DFT results

With r2SCAN meta-GGA, we obtain for Ga2O3 (space group R3m) a ΔEf of -2.0 eV/atom. Measurements on Ga2O3 (C2/m) find a formation enthalpy of -1100 kJ/mol (298 K).

Calculations on rhombohedral RbK₄AuAs₂ (space group #166) with r2SCAN meta-GGA yield a ΔEf of -0.6 eV/atom.

With optB86b-vdW, we obtain for monoclinic ZrVSe₄ (space group #12) (remark: doubtful: it includes the strain energy of another functional's geometry) a ΔEf of -1.0 eV/atom.

Calculations on LaSc2N (space group R-3m) with HSE06 hybrid DFT yield a ΔEf of -0.9 eV/atom.